Calculated properties

gallium aluminum nitride (Ga2AlN3) in P6_3mc, hexagonal was studied in PBEsol, where its volume per atom equals 11.1 Å³/atom.

AgAuNi2O4 in P63/mmc was studied in PBE+U, where its volume per atom equals 12.0 Å³/atom.